We ran r2SCAN on yttrium indium oxide (YIn$_5$O$_9$) (No. 8) and found that its average distance between Y and its 6 nearest neighbours is 2.283 Å and its average distance between In and its 6 nearest neighbours is 2.236 Å.